DFT results

amorphous Hf53Si40Zr7 oxide
functional: r2SCAN
remark: a learned potential made the glass
static dielectric constant ε_0: 12.6

amorphous Zn17.2Zr12.3In11.5O59
functional: r2SCAN
remark: a learned potential made the glass
static dielectric constant ε_0: 17.6